Computed values

Crystal	Space group	System	Theory	Energy relative to the unstrained cell [meV/atom]	Mean in-plane stress, positive in tension [GPa]
hafnium zirconium titanium oxide Hf₂ZrTiO₈	C2/m	(001) plane strained biaxially by -1.5%	PBE	5.469	-4.592